Simulation summary

r²SCAN+rVV10 run on unpassivated Ge(100) reconstructed into asymmetric dimers with p(2×2) periodicity, band of the symmetric N-C stretch of CH3 bonded to N (the lower in wavenumber of 2 such; one mode per cell) at the reacting site after the step Hf(NMe2)4 → Hf(NMe2)3* + NMe2*, simulation cell of 1.3 nm² (remark: the product may have lower forms) finished: average length of the stretching bonds = 1.474 angstrom, Cartesian force constant of the bonded pair projected onto the bond axis = 17.6 eV/Å²
HSE06 hybrid DFT run on H atom in an interstitial position near the boundary between orthorhombic HfO₂(100) and amorphous SiO₂, within amorphous SiO₂, 1.9 Å off interface 1, attached to 1 O in charge state q = +1, to 1 Si in charge state q = -1 (remark: one site in one model; its depth differs with its charge; this method missed its lab check) finished: CTL (+1/-1) relative to the o-HfO₂ VBM = 4.13 eV, thermodynamic (+1/-1) charge-state transition level below the CB minimum of orthorhombic-phase HfO₂ = 1.90 eV, +1/-1 trap level above the valence band edge of amorphous SiO₂ = 4.66 eV, (+1/-1) charge transition level below the CBM of amorphous SiO₂ = 2.81 eV
optB88-vdW on rev-vdW-DF2 geometries run on clean rutile TiO₂ (110) surface, ordered monolayer of the sulfonic acid C12H26O3S (R-SO3H → RSO3* + H*, R = dodecyl, H* on a surface anion) (remark: not checked against measurements; sensitive to the slab's thickness; a small difference, which magnifies errors) finished: ΔE_rxn per additional molecule for a coverage change from 2.61 to 3.49 nm⁻² (exothermic if negative) = -2.9 eV
HSE06 hybrid DFT run on monoclinic HfO₂ in P2₁/c, No. 14, Mg_Hf-Nb_Hf complex, charge -2, spin 1/2, about C1 symmetry, nucleus: Hf with 7 O at 1.99 to 2.28 Å, 3.38 Å from the atom with the most spin finished: spin density integrated over the atom's Voronoi cell = 0.009 electrons, net s-electron spin within the atom's projector augmented-wave sphere = 0.001 electrons, d-orbital spin population in the atom's PAW sphere = 0.008 electrons
HSE06 hybrid DFT run on ZrSiO4 in I41/amd, interstitial Pt (remark: a lower state may be missing; a charge may not be stable; this method missed its lab check on levels) finished: free-to-bound emission linewidth at 300 K (electron capture in charge state +1) = 0.81 eV
LAK on r²SCAN geometries run on low-density a-InGaZnO₄ (ρ = 4.75 g/cm³), Zn atom (neighbours O at 1.90, 1.94, 2.01 and 2.04 Å; nearest metal In at 3.08 Å; 3.99 Å from the defect) at an O vacancy holding one H (charge 0; as H on metal; the missing O was bonded to 3 In; nearest metals In at 2.3 Å, In at 2.3 Å, In at 3.0 Å, Zn at 3.2 Å and Ga at 3.2 Å) (remark: not checked against measurements; a learned potential made the glass; the isotropic part lacks core polarization; this form is never the stable one in HSE06) finished: Fermi contact term a_iso for ⁶⁷Zn = 2.7 MHz, principal ⁶⁷Zn hyperfine coupling constant of smallest magnitude = 1.8 MHz, ⁶⁷Zn hyperfine principal value (intermediate in magnitude) = 2.4 MHz, principal value of A(⁶⁷Zn) with the largest magnitude = 4.0 MHz
PBE0-D3(BJ)/SMD//B3LYP-D4 with no outer waters run on aqueous conversion of [MoO3(HPO4)]²⁻ (tetrahedral, singlet, ligand bound by 1 phosphoryl O, protonated at phosphoryl O) to [MoO2(PO4)(OH)(H2O)]²⁻ (octahedral, singlet, ligand bound by 2 phosphoryl O), balanced by liquid water; ligand, in any protonation state: phosphate (remark: not checked against measurements) finished: Gibbs energy change under standard-state conditions at 25 °C = 21.0 kJ mol⁻¹
rev-vdW-DF2 run on the reaction SiHCl3* → SiCl3* + H* on Si-terminated TaSi2(10-12) precovered with 7.9 CH3 per nm², 1.53 nm² cell (remark: this method missed its lab check on clean surfaces' barriers; the layer has a lower arrangement that the search missed; the surface itself rearranges; the barrier may be too low, as DFT didn't follow the whole path) finished: transition-state level on the energy profile, with the gas-phase reactant as zero = 0.70 eV
r²SCAN+rVV10//rev-vdW-DF2 run on TiSi₂(111) surface reaction SiH₃Cl* → SiH₃* + Cl* (C54 structure, Si-terminated slab, 5.9 at./nm² of preadsorbed I), A = 1.36 nm² (remark: not checked against measurements; the surface itself rearranges; the layer has a lower arrangement that the search missed) finished: reaction energy with each species adsorbed separately = -0.24 eV
HSE06 on r²SCAN geometries run on a-InGaO (In:Ga = 3:1), In atom (bonded to 5 O; to 4 O without the defect; 3.80 Å from the defect) at an O vacancy (charge 0; the missing O was bonded to 2 In and 2 Ga; nearest metals Ga at 1.7 Å, In at 2.3 Å, Ga at 2.4 Å, In at 2.5 Å and Ga at 3.5 Å) (remark: such values missed their lab check, which had only other elements; a learned potential made the glass; the structure isn't a minimum in HSE06; it may ionize in a larger cell) finished: ¹¹⁵In NMR quadrupolar coupling parameter C_Q = -174 MHz
RPBE on rescaled r²SCAN geometries run on tetragonal NbP in I4₁md, No. 109, isolated [100] nanowire with a diameter of 1.71 nm, made, 48 atoms per unit cell, composition Nb₂₄P₂₄, T = 300 K, transport along the wire axis (remark: not checked against measurements) finished: ballistic conductance at E − EF = -0.2 eV = 6.17 G₀, ballistic conductance at E − EF = -0.1 eV = 5.76 G₀, ballistic conductance at E − EF = +0.1 eV = 7.06 G₀, ballistic conductance at E − EF = +0.2 eV = 8.24 G₀
r²SCAN+rVV10 + harmonic transition-state theory on rescaled rev-vdW-DF2 geometries and vibrations run on H penetration into Rh(100), weakest-bound adatom at 10.4 H/nm² coverage (6 per cell), other adatoms staying on the surface, most stable surface site → most stable site within 2.15 Å below the surface, tunneling neglected (remark: not checked against measurements; the saddle leads to a state with another adatom moved) finished: decadic logarithm of the 200 °C rate coefficient in s⁻¹ = 0.6, decadic logarithm of the 300 °C rate coefficient in s⁻¹ = 2.8, decadic logarithm of the 400 °C rate coefficient in s⁻¹ = 4.3
r2SCAN meta-GGA run on a-GaZnO (Ga:Zn = 5:1), Ga atom (bonded to 4 O; 3.25 Å from the defect) at interstitial H (charge -1; as a hydroxyl; nearest metals Ga at 2.5 Å, Ga at 2.5 Å, Ga at 2.5 Å, Zn at 2.6 Å and Ga at 3.2 Å) (remark: not checked against measurements; a learned potential made the glass; metals trap two of the electrons; without the cell's charged background, about 0.2 eV higher per unit of positive charge; with the core hole its sign may differ) finished: initial-state Ga 1s core-level binding energy shift relative to the Ga average in the defect-free film = -0.26 eV, Ga 1s binding energy shift without final-state effects, relative to the same atom in the absence of the defect = -0.05 eV
HSE06 hybrid DFT run on SnO₂(101) (rutile) with an amorphous SiO₂ overlayer, Si atom (bonded to 4 O at 1.60 to 1.61 Å; 5.2 Å into the amorphous SiO2 from the interface) in a stack (remark: one small model of the interface) finished: Si IAO charge (ground state) = 1.87 e
RPBE run on Mg diffusion along the coincidence interface of Rh(111) with Al-terminated α-Al2O3(0001), matched at 3:1 surface cells, rotated by 30°, Al2O3 strained by -2.2% and -2.2% (remark: the same calculation in r2SCAN missed its lab check; an idealized interface; the cell's two interfaces act on each other across the thin layer) finished: migration barrier of the Mg_Rh–V_Rh complex in the [-101] direction = 1.61 eV, migration barrier of the Mg_Rh–V_Rh complex in the [1-21] direction = 1.61 eV, Mg interstitial(cy) migration barrier along [-101] = 1.19 eV, Mg interstitial(cy) migration barrier along [1-21] = 1.19 eV
optB88-vdW on rev-vdW-DF2 geometries run on bare Ni(111) surface, ordered monolayer of the amine C10H6F17N (R-NH2 → RNH2*, R = 1H,1H,2H,2H-perfluorodecyl), coverage 2.4 molecules nm⁻², 1 per surface cell (remark: this kind of calculation missed its lab check; such changes were mostly too negative; noisy by about 0.05 eV) finished: work-function modification Δϕ due to the coating = -1.15 eV
HSE06 hybrid DFT run on cubic GaAs, Cᵢ center, energetically preferred configuration in each charge state (remark: the spin is unsure) finished: defect level E(+1/0) − Ev, hydrostatic strain with ΔV/V₀ = -1.5% = 0.547 eV, defect level E(+1/0) − Ev, hydrostatic strain with ΔV/V₀ = +1.5% = 0.555 eV, charge transition level ε(+1/0) relative to the VBM at -2% biaxial strain in the (001) plane, most favorable defect orientation = 0.557 eV, charge transition level ε(+1/0) relative to the VBM at +2% biaxial strain in the (001) plane, most favorable defect orientation = 0.474 eV, ε(+1/0) − E_VBM for the lowest-energy orientation under [110] uniaxial stress at -1% strain = 0.525 eV, ε(+1/0) − E_VBM for the lowest-energy orientation under [110] uniaxial stress at +1% strain = 0.532 eV
HSE06 hybrid DFT run on cubic BAs in F-43m, interstitial Hf, in the lowest form on its migration path (remark: not checked against measurements) finished: defect relaxation volume for q = 0 = 27.4 Å³
DFT-LDA run on polar Pca2₁ ZrO₂ with cation-site fractions of 3.12% Ge and 3.12% Sn, fully relaxed, single Zr₃₀GeSnO₆₄ SQS (remark: not checked against measurements) finished: polycrystalline bulk modulus in the Hill approximation = 210 GPa, isotropic aggregate shear modulus, (GV + GR)/2 = 104 GPa
r2SCAN meta-GGA run on luzonite-type Ga₃AlAs₄, Pd_Al center, ordered phase of the alloy finished: r_min(Pd–As), charge state q = +2 = 2.44 angstrom, Pd dopant offset from the lattice site at q = +2 = 0.07 angstrom, r_min(Pd–As), charge state q = -2 = 2.43 angstrom, Pd dopant offset from the lattice site at q = -2 = 0.01 angstrom
HSE06 on r²SCAN geometries run on amorphous InGaZnO_x (In/Ga/Zn molar ratio 1/4/1), In atom (bonded to 5 O at 2.08 to 2.20 Å), defect-free, melt-quenched sample 6 (remark: such values missed their lab check, which had only other elements; a learned potential made the glass; the sign means little, as η is near 1) finished: ¹¹⁵In NMR quadrupolar coupling parameter C_Q = -152 MHz
PBE0-D3(BJ)/SMD//B3LYP-D4 run on the aqueous cleavage of the Si-O bond of Si(NH2)2(OH)-OSiH3 (a cluster model of silicon oxynitride) by HF with HCl, 3 further explicit waters, etchant at 1 mol/L, its parts already together, associative path (remark: this method missed its lab check; in ωB97M-V/SMD it lies below a neighboring minimum, so is no barrier from that side) finished: relative free energy of the second transition structure (H transfer) at 25 °C, with the sum of the isolated reactants set to zero = -44.7 kJ mol⁻¹, Gibbs free energy of TS5 (H transfer) relative to the separated reactants at 25 °C = -83.4 kJ mol⁻¹, Gibbs free energy of TS6 relative to separated reactants (H transfer, 25 °C) = -74.1 kJ mol⁻¹
r²SCAN on HSE06 geometries run on HfZrO₄ in Pc, No. 7, Sc_Hf-Hᵢ complex, polar orthorhombic phase, Hf and Zr in alternate (001) planes, charge +1, spin 1/2, about C1 symmetry, nucleus: Hf with 7 O at 2.02 to 2.26 Å, 2.26 Å from the atom with the most spin (remark: the isotropic part lacks core polarization) finished: isotropic component of the ¹⁷⁷Hf hyperfine tensor = -14.6 MHz, dipolar ¹⁷⁷Hf hyperfine coupling constant T (A∥ = a_iso + 2T) = -0.49 MHz
ωB97M-V/SMD//B3LYP-D4 with no outer waters run on aqueous conversion of [Sb(H2PO4)2(OH)(H2O)] (seesaw, singlet, ligand bound by 2 phosphoryl O, protonated at phosphoryl O ×4) to [Sb(HPO4)(H2PO4)(H2O)2] (seesaw, singlet, ligand bound by 2 phosphoryl O, protonated at phosphoryl O ×3), balanced by liquid water; ligand, in any protonation state: phosphate (remark: not checked against measurements) finished: Gibbs energy change under standard-state conditions at 25 °C = 10.8 kJ mol⁻¹
r2SCAN meta-GGA run on a-GaZnO (Ga:Zn = 1:2), Ga atom (bonded to 4 O; 3.16 Å from the defect) at interstitial H (charge -1; as H on metal; nearest metals Zn at 1.6 Å, Zn at 1.7 Å, Zn at 2.9 Å, Zn at 3.1 Å and Ga at 3.2 Å) (remark: not checked against measurements; a learned potential made the glass; usually not the lowest form at this charge; without the cell's charged background, about 0.2 eV higher per unit of positive charge; with the core hole its sign may differ) finished: initial-state Ga 1s core-level binding energy shift relative to the Ga average in the defect-free film = -0.40 eV, Ga 1s binding energy shift without final-state effects, relative to the same atom in the absence of the defect = -0.89 eV
DFT-LDA run on perovskite BaTiO3 with 2 K for Ba and 1 O vacancy in 8 formula units, lowest arrangement found, stress-free, space group Cm, pseudocubic axes a ≤ b ≤ c, single domain at 0 K and fixed strain (remark: the same calculation in r2SCAN+rVV10 missed its lab check; the cell is polar, so this may be a frozen ferroelectric's response) finished: average static dielectric constant = 64.7, static dielectric constant ε0 in the a direction = 78.9, b-axis static dielectric constant = 78.9, static relative permittivity along the c axis = 36.3
HSE06-D3(BJ)//r²SCAN+rVV10 run on β-ZrF4(100) with one added ZrF4 unit, reaction ZrBr* + F* + HBr(g) → ZrBr2* + HF(g) at the added Zr atom (originally bonded to 6 F), 1.54 nm² cell (remark: not checked against measurements) finished: energy of reaction for ligand uptake = 0.24 eV
RPBE//r²SCAN+rVV10 run on CaF₂ surface with (111) orientation, reaction CaI* + F* + SiI4(g) → CaI2* + SiFI3(g) at a top Ca atom (originally bonded to 7 F), cell area 1.52 nm² (remark: not checked against measurements; a state may be metastable) finished: energy of reaction for ligand uptake = -0.16 eV
HSE06 on r²SCAN geometries run on amorphous InGaZnO_x (In/Ga/Zn molar ratio 1/3/2), Ga atom (bonded to 5 O; to 4 O without the defect; 2.67 Å from the defect) at interstitial H (charge -1; as a hydroxyl; nearest metals Ga at 2.4 Å, Ga at 2.7 Å, Ga at 2.7 Å, Zn at 2.7 Å and Zn at 2.7 Å) (remark: such values missed their lab check; a learned potential made the glass; metals trap two of the electrons, and in HSE06 such forms are almost never as stable as charge +1; includes a lasting rearrangement of the glass) finished: C_Q (e²qQ/h) of ⁷¹Ga = 19.5 MHz
r²SCAN+rVV10 run on a free-standing (100) film of 2 cation layers cut from rutile (P42/mnm) SnO2, bare (remark: not checked against measurements; it may have no barrier to the lower form; only metastable) finished: energy relative to the most stable structure found for this film = 62 meV per cation
r2SCAN meta-GGA run on trigonal Ni₂Al₃ in P-3m1, No. 164, D5₁₃ lattice, pulled along [2-1-10], other five stress components held at zero finished: small-strain Young's modulus = 238 GPa
r²SCAN+rVV10 run on fluorinated bixbyite In2O3(111), with 3.4 F per nm², reaction In* + 3 F* + N2H4(g) → In vacancy + InF3(N2H4)(g) at a top In atom (originally bonded to 3 O and 3 F), 1.78 nm² cell (remark: not checked against measurements) finished: overall reaction energy, normalised to the number of atoms removed = 5.02 eV